Simulation summary

gas-phase DEA reaction SiH$_{2}$FCl + e⁻ → SiH$_{2}$F + Cl⁻
functional: ωB97M-V//ωB97X-D3(BJ)
remark: not checked against measurements
thermochemical threshold energy at 0 K: 1.37 eV

gas-phase dissociative electron attachment e⁻ + SnCpCl3 → SnCl3 + Cp⁻
functional: B2GP-PLYP-D3(BJ)//ωB97X-D3(BJ)
remark: not checked against measurements
thermochemical threshold energy at 0 K: 0.49 eV

gas-phase dissociative electron attachment e⁻ + 1,4-C6H4F2 → C6H4F (SMILES Fc1cc[c]cc1) + F⁻, parent molecule: 1,4-difluorobenzene
functional: ωB97M-V//ωB97X-D3(BJ)
remark: not checked against measurements
thermochemical threshold energy at 0 K: 2.17 eV

gas-phase dissociative electron attachment e⁻ + SnCl3(NHMe) → SnCl2(NHMe)⁻ + Cl
functional: B2GP-PLYP-D3(BJ)//ωB97X-D3(BJ)
remark: not checked against measurements
thermochemical threshold energy at 0 K: 0.13 eV

electron-impact ion-pair formation from gas-phase Fe(O$_{2}$CH) giving Fe⁺ + O$_{2}$CH⁻
functional: ωB97M-V//ωB97X-D3(BJ)
remark: not checked against measurements; a ground state's spin is unsure
thermochemical threshold energy at 0 K: 8.17 eV

gas-phase dissociative ionization e⁻ + GaMe2(OiPr) → GaMe(OiPr)⁺ + CH3 + 2 e⁻
functional: r2SCAN-D4//ωB97X-D3(BJ)
remark: not checked against measurements
thermochemical threshold energy at 0 K: 9.33 eV

the gas-phase dissociative ionization e⁻ + SbH2(NH2) → SbH2⁺ + NH2 + 2 e⁻
functional: PBE0-D3(BJ)//ωB97X-D3(BJ)
remark: not checked against measurements
thermochemical threshold energy at 0 K: 11.21 eV

gas-phase dissociative ionization e⁻ + TiCpH2 → TiH2 + Cp⁺ + 2 e⁻
functional: r2SCAN-D4//ωB97X-D3(BJ)
remark: not checked against measurements
thermochemical threshold energy at 0 K: 12.21 eV

gas-phase EI fragmentation pathway ZrOF$_{2}$ + e⁻ → ZrF$_{2}$ + O⁺ + 2e⁻
functional: ωB97M-V//ωB97X-D3(BJ)
remark: not checked against measurements; a ground state's spin is unsure
thermochemical threshold energy at 0 K: 21.26 eV

the gas-phase ion-pair formation e⁻ + FeH(CO) → FeH⁻ + CO⁺ + e⁻
functional: CCSD(T)//ωB97X-D3(BJ)
remark: not checked against measurements
thermochemical threshold energy at 0 K: 14.60 eV

electron ionization of gaseous Rh(CO)$_{3}$(NO) with neutral loss of Rh(CO)$_{3}$ to leave NO⁺ and 2 free electrons
functional: B2GP-PLYP-D3(BJ)//ωB97X-D3(BJ)
remark: not checked against measurements
thermochemical threshold energy at 0 K: 11.66 eV

RuH(CO)$_{2}$⁺ + CO + 2e⁻ channel in electron ionization of gas-phase RuH(CO)$_{3}$
functional: ωB97M-V//ωB97X-D3(BJ)
remark: not checked against measurements
thermochemical threshold energy at 0 K: 8.84 eV

gas-phase ion-pair formation e⁻ + AcOnBu → CH3CH2CH2CHOC(O)CH3⁺ + H⁻ + e⁻, parent molecule: butyl acetate
functional: r2SCAN-D4//ωB97X-D3(BJ)
remark: not checked against measurements
thermochemical threshold energy at 0 K: 9.79 eV

gas-phase EI fragmentation pathway CF$_{2}$ClCF$_{2}$Cl + e⁻ → CF$_{2}$ClCF$_{2}$ + Cl⁺ + 2e⁻, parent molecule: 1,2-dichlorotetrafluoroethane
functional: CCSD(T)//ωB97X-D3(BJ)
thermochemical threshold energy at 0 K: 16.48 eV

gas-phase DEA reaction HfF(NH$_{3}$) + e⁻ → Hf(NH$_{3}$) + F⁻
functional: ωB97M-V//ωB97X-D3(BJ)
remark: not checked against measurements
thermochemical threshold energy at 0 K: 3.86 eV

gas-phase dissociative ionization e⁻ + FeCpH(CO)2 → FeH(CO)2⁺ + Cp + 2 e⁻
functional: r2SCAN-D4//ωB97X-D3(BJ)
remark: not checked against measurements; a ground state's spin is unsure; a structure keeps a stray imaginary mode
thermochemical threshold energy at 0 K: 12.16 eV